Simulation summary

Task: estimate the r2SCANh result for CsRbInGaO4 [I-4] (remark: doubtful: it includes the strain energy of another functional's geometry).
Answer: excess enthalpy over a mechanical mixture of I-4 CsRbGa2O4 and I-4 CsRbIn2O4 6.167 meV/atom